DFT results

## wurtzite BP, at 4 GPa
PBEsol on HSE06 bands with spin–orbit coupling results
out-of-plane (c-axis) hole mobility at room temperature: 1642 cm² V⁻¹ s⁻¹
lab value: BP (adamantine, F-43m) at ambient pressure: hole mobility = 500 cm²/(V s) (300 K, Hall mobility)

## B2NP (space group P3m1)
PBEsol on HSE06 bands with spin–orbit coupling results
out-of-plane (c-axis) hole mobility at room temperature: 292.9 cm² V⁻¹ s⁻¹

## rhombohedral Al4C3, at 4 GPa
PBEsol on HSE06 bands with spin–orbit coupling results
remark: doubtful
out-of-plane (c-axis) hole mobility at room temperature: 10.64 cm² V⁻¹ s⁻¹

## wurtzite AlP
PBEsol on HSE06 bands with spin–orbit coupling results
out-of-plane (c-axis) hole mobility at room temperature: 78.07 cm² V⁻¹ s⁻¹

## AlAs2B (space group #115)
PBEsol on HSE06 bands with spin–orbit coupling results
remark: doubtful
out-of-plane (c-axis) hole mobility at room temperature: 759.7 cm² V⁻¹ s⁻¹